Calculated properties

compound	space group	system	theory	result
Ag2HgGeS2Te2	Fmm2	-	GGA-PBEsol	electronic density of states near the Fermi level (within about 0.4 eV) 0.139 states/eV per atom
PdSn3P4	Amm2	-	r²SCAN	electronic density of states near the Fermi level (within about 0.4 eV) 0.266 states/eV per atom; energy relative to the I-42m ordering 49.68 meV/atom
Ta2IrAl3	P63/mmc	under an applied pressure of 4 GPa	r²SCAN	electronic density of states near the Fermi level (within about 0.4 eV) 0.481 states/eV per atom
Ta5CrMn6	Immm	-	GGA-PBEsol	electronic density of states near the Fermi level (within about 0.4 eV) 0.735 states/eV per atom